Simulation summary

| Formula | Symmetry | System | Method | Remark | Result |
|---|---|---|---|---|---|
| cubic barium cadmium tantalum oxide (Ba2CdTaO6) | Fm-3m | (100) face | DFT-r2SCAN | - | vacuum work function 4.27 eV |
| stalderite (TlCuZn2As2S6) | - | (110) face | DFT-r2SCAN | may be polar | surface energy σ 0.44 J/m² |
| trigonal Ga4Ge3SiSe4 | P-3m1 | - | r²SCAN+D4 with independent particles and HSE06's gap, where absorption reaches 1 per μm | - | photon energy at which the absorption coefficient reaches 1 μm⁻¹ 1.47 eV |
| tetragonal lithium palladium hydride (LiPd3H4) | I4/mmm | (100) face | DFT-r2SCAN | - | vacuum work function 4.45 eV |